r2SCAN+rVV10 predicts that BaSrGe4Sb4 [P2/m] has a mean distance from the Sb site to its 3 nearest neighbours of 2.786 Å. rVV10 predicts that monoclinic antimony(III) oxide fluoride [P21] has a mean distance from the Sb site to its 3 nearest neighbours of 2.080 Å.